Calculated properties

## orthorhombic PdTiO2 [Pmma, No. 51]
r2SCAN+U results
formation energy per atom: -2.37 eV/atom